## monoclinic Ga₃InS₄ in #11
r2SCAN+rVV10 results
volume: 22.6 Å³/atom

## Ag2Ti2VO6(PO4) in Pna21
r2SCAN+rVV10 results
net moment: 0.00 μB/atom

## Zr8Tc in C2/m
linear response in r2SCAN results
electron-phonon coupling λ: 0.80

## ZnAlRhO4 in Imma
r2SCAN results
net moment: 0.00 μB/atom